Computed values

## ordered AlSe$_{0.5}$S$_{0.5}$, two-dimensional structure, biaxial strain ε$_{∥}$ = +0.75%
HSE06 results
theoretical band gap: 2.8 eV